DFT results

| Compound | Symmetry | System | Functional | Margin from the conduction edge up to the lowest empty d level by G0W0 from r2SCAN [eV] |
|---|---|---|---|---|
| cubic MoNi2O4 | Fd-3m | start: r²SCAN | spin-polarised G₀W₀@r²SCAN | 0.00 |